At the GGA-PBEsol level, a neutral oxygen-site vacancy (VO) (next to 2 Ti) in barium metatitanate (No. 6) (30 atoms/cell) (remark: doubtful: the moment doesn't fit the electron count, so bands are partly filled on this k-mesh) shows a total spin moment per cell of 1.328 Bohr magnetons and a maximum local spin moment of 0.183 Bohr magnetons.

At the GGA-PBEsol level, gallium replacing silicon (GaSi) (site 2 of 5) in ordered Si$_{2.5}$Ge$_{0.5}$N$_{4}$ (No. 9) (1 in every 10 substituted) (remark: doubtful) shows a total spin moment per cell of 0.499 Bohr magnetons and a maximum local spin moment of 0.124 Bohr magnetons.

At the GGA-PBE level, carbon replacing nitrogen (CN) (next to 6 Sc) in Sc$_{5}$In$_{2}$N$_{7}$ (No. 12) (1 in every 14 substituted) (remark: doubtful) shows a total spin moment per cell of 0.170 Bohr magnetons and a maximum local spin moment of 0.051 Bohr magnetons.

According to GGA-PBE, a neutral nitrogen-site vacancy (VN) (site 1 of 3) in Ga$_{5}$AlN$_{6}$ (No. 157) (36 atoms/cell) (remark: doubtful: the moment doesn't fit the electron count, so bands are partly filled on this k-mesh) has a total spin moment per cell of 0.554 Bohr magnetons and a maximum local spin moment of 0.057 Bohr magnetons.

According to rSCAN, Sb substituting for Se in CdHgSeTe (R3m) (1 in 7) (remark: doubtful) has a total spin moment per cell of 0.000 Bohr magnetons and a maximum local spin moment of 0.000 Bohr magnetons.

At the GGA-PBEsol level, neutral hydrogen at an interstitial site (H$_\text{i}$) in ordered Zr$_{0.75}$Ti$_{0.25}$O$_{2}$ (No. 121) (24 atoms/cell) shows a total spin moment per cell of 1 Bohr magnetons and a maximum local spin moment of 0.347 Bohr magnetons.

According to r2SCAN+D4, a neutral Sb-on-Ga antisite in Al3GaSb3Bi (Pmm2) (32-atom cell) has a total spin moment per cell of 0.002 Bohr magnetons and a maximum local spin moment of 0.000 Bohr magnetons.

At the GGA-PBE level, a neutral tellurium-on-bismuth antisite (TeBi) in a sheet of Bi$_{2}$Te$_{2}$S (35 atoms/cell) (remark: doubtful) shows a total spin moment per cell of 0.500 Bohr magnetons and a maximum local spin moment of 0.084 Bohr magnetons.

According to r2SCAN+D4, a neutral boron-site vacancy (VB) (site 2 of 3) in GaAl$_{2}$B$_{3}$N$_{6}$ (No. 8) (36 atoms/cell) (remark: doubtful: the moment doesn't fit the electron count, so bands are partly filled on this k-mesh) has a total spin moment per cell of 2.313 Bohr magnetons and a maximum local spin moment of 0.650 Bohr magnetons.

At the B3LYP level, a neutral phosphorus-site vacancy (VP) in ordered In$_{0.5}$Al$_{0.5}$P$_{0.5}$Sb$_{0.5}$ (No. 160) (28 atoms/cell) (remark: doubtful) shows a total spin moment per cell of 1 Bohr magnetons.

According to GGA-PBEsol, mercury replacing aluminum (HgAl) (site 1 of 3) in LuAl$_{3}$O$_{6}$ (No. 146) (1 in every 12 substituted) has a total spin moment per cell of 1 Bohr magnetons and a maximum local spin moment of 0.130 Bohr magnetons.

At the LDA+U level, palladium replacing lithium (PdLi) in Li$_{2}$CdMn$_{3}$O$_{8}$ (No. 166) (1 in every 4 substituted) shows a total spin moment per cell of 19 Bohr magnetons and a maximum local spin moment of 3.021 Bohr magnetons.

At the PBE0 level, a neutral phosphorus-site vacancy (VP) in AlPS$_{2}$Se$_{2}$ (No. 81) (24 atoms/cell) (remark: doubtful) shows a total spin moment per cell of 1 Bohr magnetons.

According to GGA-PBE, a neutral magnesium-site vacancy (VMg) (site 3 of 4) in ordered MgSe$_{0.25}$Te$_{0.75}$ (No. 156) (-1% biaxial strain in the (0001) plane of the ordered structure, 32-atom supercell) (remark: doubtful: the moment doesn't fit the electron count, so bands are partly filled on this k-mesh) has a total spin moment per cell of 1.542 Bohr magnetons and a maximum local spin moment of 0.217 Bohr magnetons.

At the GGA-PBEsol level, sodium replacing strontium (NaSr) in SrInAs (No. 156) (16.7% Na-doped) (remark: doubtful) shows a total spin moment per cell of 0.184 Bohr magnetons and a maximum local spin moment of 0.010 Bohr magnetons.

At the r²SCAN level, Hf$_{2}$Sn$_{6}$PS$_{15}$ (No. 8) (dopants on mutually distant sites) shows a total spin moment per cell of 2 Bohr magnetons, a maximum local spin moment of 0.465 Bohr magnetons and a defect pairing energy (negative when pairing is favourable) of 0.254 eV.